| crystal | space group | case | method | remark | result | lab value |
|---|---|---|---|---|---|---|
| cyclo[CH2CH2CH2CH2CHCH] adsorbed on the Si-terminated (112) surface of tetragonal MoSi2 | - | - | detailed balance with unit sticking on rev-vdW-DF2 | this method missed its lab check on binding energies | log10(k_des/s⁻¹) at 200 °C 5.1; log10(k_des/s⁻¹) at 300 °C 7.3; log10(k_des/s⁻¹) at 400 °C 8.8 | - |
| I overlayer of adatoms on Si-terminated TaSi2(10-12) | - | 1.53 nm² cell | rev-vdW-DF2 | not checked against measurements; the surface itself rearranges | average formation energy per adsorbed species at 7.9 per square nanometre, relative to I2 in the gas phase -1.23 eV | - |
| bare Rh(111) | - | reaction MoO2Cl* → MoO2* + Cl* (further dissociation; following MoO2Cl2 → MoO2Cl* + Cl*; the grafted Mo is bonded to three Rh of the surface), 0.99 nm² cell | r²SCAN+rVV10 | not checked against measurements; r2SCAN+rVV10's magnetism here may be an artefact | energy of reaction 0.49 eV; reaction energy to the product at the most stable site found 0.21 eV | - |
| surface step CH3C(CH2)CH2* + O* → CH3C(CH)CH2* + OH* on the (321) face of molybdenum | - | - | RPBE//rev-vdW-DF2 | - | activation energy relative to the separately adsorbed reactants 1.68 eV | - |
| Si-O bond breaking by H2PO4⁻(aq) in SiO2 modeled as a SiF3-OSiH3 cluster | - | 3 further explicit waters, etchant at 1 mol/L, associative path | LC-ωPBE-D3(BJ)/SMD//B3LYP-D4 | this method missed its lab check; the change with temperature is unreliable | log10 k (Eyring, per bond, k in s⁻¹, 80 °C, 1 M etchant) 7.8; log10 k (Eyring, per bond, k in s⁻¹, 160 °C, 1 M etchant) 7.1 | - |
| electron-impact cracking of ScH2(OH) gas to ScH2⁺ + OH + 2e⁻ | - | - | ωB97M-V//ωB97X-D3(BJ) | not checked against measurements; a ground state's spin is unsure | Eth (thermochemical, 0 K) 12.25 eV | - |
| gas-phase reaction CH3C(CH2)CCH → CH2CCCH + CH3 | - | - | a collision-limit estimate on PBE0-D3(BJ) with Lindemann falloff | not checked against measurements | log10 of the upper-bound rate coefficient in s⁻¹ (300 °C, 100 Pa N2 buffer gas) -14.1 | - |
| initially bare diamond(100), with symmetric dimers (2×1), after adsorbing 19.8 H per nm² | - | 1.01 nm² cell | rev-vdW-DF2//r²SCAN+rVV10 | a rebuilt layer, which a real surface needn't reach; r2SCAN+rVV10 missed its lab check on level shifts; r2SCAN+rVV10's magnetism here may be an artefact | ΔV_vac relative to the unmodified surface, referenced to the bulk-like potential in the slab interior -2.76 eV | - |
| HfZrO4 (HZO) | P-1 | H_O defect, an ordered alloy, on the 2i site with 1 Hf + 2 Zr + 1 O neighbours at a mean 2.20 Å | r2SCAN | this charge state isn't settled | H–Hf nearest-neighbour bond length for charge -2 1.98 Å; distance of the H atom from the lattice site, charge -2 1.30 Å | - |
| Ar/V_C-graphene (one Ar atom, single vacancy, free-standing sheet) | - | - | r²SCAN+rVV10 | r2SCAN+rVV10 missed its lab check on the few such cases measured | ΔE (free gas → permeation TS) 9.07 eV; adsorption energy E_ads in the physisorbed state (negative when bound) -0.101 eV; diffusion barrier through the sheet, starting from the physisorption site 9.17 eV | - |
| pseudomorphic Nb on bare TaC(100) | - | - | RPBE | the same calculation in r2SCAN+rVV10 missed its lab check on wetting; a stack has a lower form in a 2×2 cell | per-atom energy of added monolayer 2 with the unstrained bulk metal as zero 0.17 eV; per-atom energy of added monolayer 3 with the unstrained bulk metal as zero -0.12 eV | - |
| surface step CH3C(O)CCHC(CCH)CH(CH)CH2* + O* → CH3C(O)CCHC(CCH)CH(C)CH2* + OH* on the (10-15) face of ruthenium | - | - | harmonic transition-state theory on RPBE//rev-vdW-DF2 | - | base-10 logarithm of the per-site forward rate constant in s⁻¹ at 200 °C and unit coverages -2.3; base-10 logarithm of the per-site forward rate constant in s⁻¹ at 300 °C and unit coverages 0.4; base-10 logarithm of the per-site forward rate constant in s⁻¹ at 400 °C and unit coverages 2.3; log10 of the reverse rate coefficient in s⁻¹ per surface site at 300 °C, for unit coverages of the reacting species 2.5 | - |
| oxygen-deficient, strontium-doped HfO2 in the polar Pca21 structure (compensating vacancies on 3.12% of O sites, dopants on 6.25% of cation sites and filling adjacent cation layers one by one along the c axis) | - | stress-free, Hf30Sr2O62 cell | LDA | - | mean static relative permittivity at constant strain 22.6; low-frequency dielectric constant along [100], the long axis, at constant strain 20.2; b-axis static k value at fixed strain 22.7; κ along the polar axis c (static, fixed strain) 24.9 | - |
| gas-phase dissociative ionization e⁻ + Ta(O)Me → TaO + CH3⁺ + 2 e⁻ | - | - | ωB97M-V//ωB97X-D3(BJ) | not checked against measurements; spin-contaminated | Eth (thermochemical, 0 K) 12.34 eV | - |
| pseudomorphic Ti on Ag(111) | - | - | r²SCAN+rVV10 | this method missed its lab check on wetting | formation energy per atom of monolayer 1 relative to the unstrained bulk metal (negative = wetting) 0.73 eV; per-atom energy of added monolayer 2 with the unstrained bulk metal as zero -0.27 eV; per-atom energy of added monolayer 3 with the unstrained bulk metal as zero 0.14 eV; surface energy change Δγ at 1 ML, with the film metal referenced to its bulk 1.62 J m-2; cohesive energy per atom of the first monolayer on the substrate, including film–substrate bonding, vs. free atoms (positive = bound) 4.15 eV; energy per film atom to move the first monolayer from on top of the substrate to just below its top layer -0.47 eV | - |
| gaseous NMe3⁺ | - | doublet, cation of: trimethylamine | ωB97X-D3(BJ) | - | zero-point vibrational energy (ZPVE) 3.249 eV | - |
| amorphous In-Ga-Zn oxide (In:Ga:Zn = 3:1:1) | - | O atom (bonded to 2 In and 1 Ga; 3.98 Å from the defect) at an O vacancy holding one H (charge -1; as H on metal; the missing O was bonded to 3 In and 1 Ga; nearest metals Ga at 1.4 Å, In at 2.0 Å, In at 2.5 Å, In at 3.6 Å and Ga at 3.9 Å) | r2SCAN | not checked against measurements; a learned potential made the glass; metals trap two of the electrons, and in HSE06 such forms are almost never as stable as charge +1; without the cell's charged background, about 0.2 eV higher per unit of positive charge; with the core hole its sign may differ | O 1s XPS binding energy shift (initial-state approximation) referenced to the mean of all O sites in the defect-free film 0.43 eV; ΔEB(O 1s, initial state) with respect to the same site in the defect-free cell 0.15 eV | - |
| bare TiN(100) | - | reaction Mo(PhEt)2 → Mo(PhEt)* + PhEt* (Mo(PhEt)2 = bis(ethylbenzene)molybdenum) at a full inhibitor layer of butanal (bound by butanal → C4H7O* + ½ H2; 5.6 per nm²), 1.78 nm² cell | optB88-vdW//r²SCAN+rVV10 | not checked against measurements; a structure isn't fully relaxed; a surface atom is drawn up, over an unknown barrier; from a constrained structure, not a true saddle; the inhibitors move aside, over an unknown barrier | apparent barrier (transition state vs. separated reactants) 7.20 eV; TS energy on the inhibited surface relative to that on the uninhibited surface, each at its best site 7.36 eV | - |
| β-Si3N4(0001) (6.0 NH2/nm², 6.0 NH/nm²) | - | Cl atom (in Cl2H2NSi; bonded to Si; one of 2 alike) of the adsorbed product of the step N-SiCl3* + NH3 → N-SiCl2(NH2)* + HCl (earlier: SiCl4 binds at N-H and loses Cl as HCl), coverage 0.67 per nm² | r²SCAN+rVV10 | the product may have lower forms | Cl–Si bond length 2.08 Å; height along the surface normal, measured from the adsorbate-free slab's topmost heavy atom 2.5 Å | - |
| gas-phase reaction MoF6 + cyclo[NHSiH2NHSiH2] → Mo(NHSiH2NHSiH2F)F5 | - | second reactant: a molecular model of a silazane ring of two Si; surface modeled: silicon nitride | transition-state theory with Eckart tunneling on r²SCAN-D4//ωB97X-D3(BJ) | not checked against measurements; a structure keeps a stray imaginary mode; overstated, as the saddle lies below the reactants | log10(k∞/cm³ molecule⁻¹ s⁻¹) at 100 °C -13.6; log10(k∞/cm³ molecule⁻¹ s⁻¹) at 200 °C -14.0; log10(k∞/cm³ molecule⁻¹ s⁻¹) at 300 °C -14.2; log10(k∞/cm³ molecule⁻¹ s⁻¹) at 400 °C -14.3 | - |
| the reaction CH3CNCH* + O* → CH2CNCH* + OH* on Ir(111) | - | - | harmonic transition-state theory on RPBE//rev-vdW-DF2 | - | base-10 logarithm of the per-site forward rate constant in s⁻¹ at 200 °C and unit coverages 1.3; base-10 logarithm of the per-site forward rate constant in s⁻¹ at 300 °C and unit coverages 3.3; base-10 logarithm of the per-site forward rate constant in s⁻¹ at 400 °C and unit coverages 4.7; log10 of the reverse rate coefficient in s⁻¹ per surface site at 300 °C, for unit coverages of the reacting species 6.2 | - |
| AlN(0001) with 75% of the surface Al atoms bearing NH2 and 25% bearing NH3 | - | reaction N-H* + Hf(MeCp)2Me2 → N-Hf(MeCp)2Me* + CH4 (with that N pulled off the surface in the product's settled form, so that the unit has no bond to the surface; Hf(MeCp)2Me2 = dimethylbis(methylcyclopentadienyl)hafnium), 1.00 nm² cell | optB88-vdW//r²SCAN+rVV10 | not checked against measurements; a product has no bond to the surface, and might desorb; the polar slab has an unscreened field | reaction energy from the separated reactants to the adsorbed products -0.44 eV; ΔEr for non-interacting reactants going to non-interacting products -0.12 eV; ΔE, separated reactants → separated products, annealed surface -0.37 eV; energy of desorption of the volatile product 0.32 eV | - |
| (101) face of alpha-cristobalite SiO2 carrying 4.9 hydroxyls per square nanometre as single silanols | - | C atom (in C3H9HfO3; bonded to 3 H and O; one of 3 alike) of the adsorbed product of the step O-H* + Hf(OMe)4 → O-Hf(OMe)3* + MeOH, coverage 0.61 per nm² | PBEsol ΔSCF on r²SCAN+rVV10 geometries | its lab check passed, but had no case like this; the product may have lower forms | C 1s core-electron binding energy (CEBE) from the adsorbate-free substrate's vacuum level on a scale anchored to one measured line 291.96 eV | - |
| wurtzite ZnO | P63mc | Pt on Zn's site, charge +1, spin 1/2, about Cs symmetry, nucleus: Pt with 5 O at 2.03 to 2.21 Å, part of the defect and with the most spin | DD-PBE0 on HSE06 geometries | transition-metal guests' couplings missed their lab check; the orbital term is left out, and may be large | ¹⁹⁵Pt dipolar hyperfine constant A_dip (A∥ = A_iso + 2A_dip) 235 MHz | - |
| CoSi | P213 | (201) surface, outer planes as cut: Co/Co/Co/Si at depths of 0.0/0.4/0.6/0.8 Å | optB88-vdW//rev-vdW-DF2 | not checked against measurements | E_vac − EF 4.61 eV | CoSi (P213): work function = 4.87 eV (polycrystal) |
| gas-phase dissociative electron attachment e⁻ + SeMe(SiH3) → SeMe + SiH3⁻ | - | - | B2GP-PLYP-D3(BJ)//ωB97X-D3(BJ) | not checked against measurements | Eth (thermochemical, 0 K) 1.85 eV | - |
| gas-phase ion-pair formation e⁻ + nPrCOOH → CH3CH2CH2CO⁺ + OH⁻ + e⁻ | - | parent molecule: butyric acid | CCSD(T)//ωB97X-D3(BJ) | not checked against measurements | Eth (thermochemical, 0 K) 9.48 eV | - |
| H interstitial in amorphous InGaZnO4 | - | mean over 5 sites with 1 In + 1 Ga around the site | HSE06 | a learned potential made the glass; not checked against measurements; in r2SCAN it would probably ionise first at some sites; a larger cell would probably lower r2SCAN's barrier at most sites | lowest saddle-point energy relative to the metal-bound H state for a single hop to a hydroxyl, q = -1 1.17 eV | - |
| bare TiSi2 (001) substrate (C54 phase) | - | surface Si atom (bonded to Si and 4 Ti, and to Hf of the adsorbate; 0.2 Å below the adsorbate-free surface's top heavy atom; one of 2 alike) beside intact adsorbed HfCl4, coverage 0.64 per nm² | RPBE ΔSCF on r²SCAN+rVV10 geometries | its lab check passed, but had no case like this; the thin slab distorts; the surface is metastable, as it has a lower form; partly dissociated, with a bond stretched by over 18% | Si 2p3/2 core-level binding energy relative to EF (calibrated against one experimental peak) 98.92 eV; EB(Si 2p3/2) − EB(substrate Si 2p3/2) -0.16 eV | - |
| the gas-phase dissociative ionization e⁻ + PdOCl → PdO + Cl⁺ + 2 e⁻ | - | - | PBE0-D3(BJ)//ωB97X-D3(BJ) | not checked against measurements | Eth (thermochemical, 0 K) 16.09 eV | - |
| Si(100)-(2×1), with one H on each dimer atom | - | etch step H2O2(g) → OH (on the site's neighbour Si) + OH (on the site's own Si), with the surface's Si-Si parted (the first reaction of H2O2 near the Si-O back bond of (*O)2(*SiH)SiH; O inserted in two of its back bonds), 1.18 nm² cell | transition-state theory on rev-vdW-DF2//r²SCAN+rVV10 | r2SCAN+rVV10 missed its lab check on barriers; another bond may react more easily | log10 of the rate of passage through the TS in s⁻¹ per free site from the gas-phase reactant at 1 Torr and 25 °C 1.5; log10 of the rate of passage through the TS in s⁻¹ per free site from the gas-phase reactant at 1 Torr and 250 °C 1.8; log10 of the rate of passage through the TS in s⁻¹ per free site from the gas-phase reactant at 1 Torr and 600 °C 2.2; log10 of the forward rate constant (s⁻¹) at 25 °C, starting from the adsorbed reactant 7.8; log10 of the forward rate constant (s⁻¹) at 250 °C, starting from the adsorbed reactant 9.8; log10 of the forward rate constant (s⁻¹) at 600 °C, starting from the adsorbed reactant 10.9 | - |
| NbCl4···SiH3Cl product complex formed by gas-phase abstraction from NbCl5 by SiH3 | - | doublet | r²SCAN-D4//ωB97X-D3(BJ) | not checked against measurements | relative enthalpy at 298 K (vs. separated reactants) -151.1 kJ/mol | - |